Simulation summary

We ran r2SCAN+rVV10 on NaLiSnBr4 (Imma, no. 74) and found that its electron effective mass along [010] is 0.32 m_e, its a-axis electron effective mass is 0.84 m_e and its conduction-band effective mass along c is 0.99 m_e.